Simulation summary

Task: estimate the DFT-PBEsol result for rhombohedral Pt3Co3Ru2Nb4 (space group #166) ((2,2) superlattice).
Answer: V/N 15 Å3/atom

Task: estimate the rSCAN result for rhombohedral Ru2SiGe (space group #166) ((4,4) superlattice).
Answer: density of electronic states g(E) within roughly 0.4 eV on either side of the Fermi level 0.194 states/eV per atom

Task: estimate the vdW-DF3-opt1 result for monoclinic BiSc3SbTe (space group #13) ((2,2) superlattice).
Answer: density of electronic states g(E) within roughly 0.4 eV on either side of the Fermi level 0.465 states/eV per atom

Q: What does TM give for a two-dimensional structure of SnNi2Te2 (parallel bilayer, Te-on-Te stacking)?
A: The WF is 4.9 eV.

Task: estimate the TM result for MgCoPtIn (space group P4/mmm) (1 + 1 superlattice).
Answer: calculated E_g 0.0 eV

Q: What does DFT (r2SCAN) give for Ag3Pt (space group Pm-3m) (remark: doubtful)?
A: The density of electronic states g(E) within roughly 0.4 eV on either side of the Fermi level is 0.258 states/eV per atom.

Q: What does DD-RSH-CAM give for monoclinic Ba2CPNIBr (space group #8) ((1,1) superlattice)?
A: The onset energy of strong light absorption (abs. coeff. 10/μm) is 4.708 eV, the reflectance R at λ = 589 nm is 10.08 %, the index of refraction at 589 nm is 1.930, the Im(ñ) at 589 nm is 0.000, the index of refraction at 193 nm is 2.045 and the Im(ñ) at 193 nm is 0.817.

Q: What does DFT (r2SCAN) give for MgAgHf2Zr2Pd2 (space group P4mm) (3 + 3 superlattice)?
A: The formation energy is -0.4 eV/atom.